With DFT (PBEsol), we obtain for a neutral fluorine interstitial in potassium fluorotitanate (P-3m1) (27-atom cell) a net spin moment of the cell of 1 μB and a largest spin moment on one atom of 0.351 μB. With DFT (PBEsol), we obtain for a neutral Na vacancy (site 4 of 4) in Na4SnO3 (P1) (32-atom cell) (remark: doubtful: the moment doesn't fit the electron count, so bands are partly filled on this k-mesh) a net spin moment of the cell of 0.738 μB and a largest spin moment on one atom of 0.060 μB. With DFT (PBEsol), we obtain for the neutral indium vacancy (site 3 of 4) in In2AlN2P (Cm) (36-atom cell) (remark: doubtful) a net spin moment of the cell of 0.333 μB and a largest spin moment on one atom of 0.062 μB. With revPBE, we obtain for neutral antisite tungsten on the selenium sublattice (site 2 of 3) in ordered W0.5Mo0.5S0.5Se1.5 (P3m1) (24-atom cell) a net spin moment of the cell of 2 μB and a largest spin moment on one atom of 1.123 μB. With DFT-LDA, we obtain for carbon on the nitrogen site (4-fold site) in LiGe2N3 (Cmc21) (1 in 18) a net spin moment of the cell of 1 μB and a largest spin moment on one atom of 0.236 μB. With DFT-LDA, we obtain for neutral antisite zirconium on the barium sublattice in Ba2ZrSnO6 (Fm-3m) (40-atom cell) (remark: doubtful: the moment doesn't fit the electron count, so bands are partly filled on this k-mesh) a net spin moment of the cell of 1.201 μB and a largest spin moment on one atom of 0.665 μB. Calculations on nitrogen on the oxygen site in zircon-type hafnium orthosilicate (1 in 24) with r2SCAN meta-GGA yield a net spin moment of the cell of 1 μB and a largest spin moment on one atom of 0.534 μB. With DFT (PBEsol), we obtain for neutral antisite cerium on the lanthanum sublattice in CeLaH4 (R-3m) (24-atom cell) a net spin moment of the cell of 4.103 μB and a largest spin moment on one atom of 0.744 μB. With DFT (PBEsol), we obtain for the neutral cadmium vacancy (site 6 of 6) in Cd6Se5Te (P1) (24-atom cell) (remark: doubtful) a net spin moment of the cell of 0.336 μB and a largest spin moment on one atom of 0.062 μB. With PBE+D3(BJ), we obtain for neutral antisite bismuth on the selenium sublattice (next to 3 Bi and 3 Sb) in BiSb3Se3Te3 (Cm) (30-atom cell) (remark: doubtful) a net spin moment of the cell of 0.178 μB and a largest spin moment on one atom of 0.019 μB. With DFT (PBE), we obtain for boron on the silicon site (site 1 of 2) in GeSi2N4 (P21/m) (1 in 8) (remark: doubtful: the moment doesn't fit the electron count, so bands are partly filled on this k-mesh) a net spin moment of the cell of 0.729 μB and a largest spin moment on one atom of 0.243 μB. With DFT (PBEsol), we obtain for gallium on the lead site in PbSi2N4 (I-42d) (1 in 4) (remark: doubtful: the moment doesn't fit the electron count, so bands are partly filled on this k-mesh) a net spin moment of the cell of 0.814 μB and a largest spin moment on one atom of 0.025 μB. Calculations on selenium on the chlorine site in ordered KCl0.5Br0.5 (R-3m) (14.3% Se) with revPBE+D3 yield a net spin moment of the cell of 1 μB and a largest spin moment on one atom of 0.902 μB. Calculations on a neutral tantalum interstitial in LaYTa2O8 (P2) (24-atom cell) with DFT-LDA (remark: doubtful: the moment doesn't fit the electron count, so bands are partly filled on this k-mesh) yield a net spin moment of the cell of 0.768 μB and a largest spin moment on one atom of 0.147 μB. Calculations on the neutral tantalum vacancy in LiNbO3-type lithium tantalate (40-atom cell) with DFT (PBE) (remark: doubtful: the moment doesn't fit the electron count, so bands are partly filled on this k-mesh) yield a net spin moment of the cell of 1.524 μB and a largest spin moment on one atom of 0.453 μB. With DFT (PBE), we obtain for the neutral oxygen vacancy (site 1 of 5) in Mn2SnMoO7 (Cm) (33-atom cell) a net spin moment of the cell of 28 μB and a largest spin moment on one atom of 4.492 μB.